Calculated properties

DFT-r2SCAN gives HfPdIn5 (P4/mmm, no. 123) a maximum ρλ over the transport axes of 25.6 ×10⁻¹⁶ Ω m².

DFT-r2SCAN predicts that Sr2Pt3Ga4Al (P-4m2, no. 115) has a maximum ρλ over the transport axes of 36.3 ×10⁻¹⁶ Ω m².